Calculated properties

compound & space group & method & net magnetic moment μ [μB per atom] \\
\hline
ScHf2N & P3m1 & r²SCAN & 0.00 \\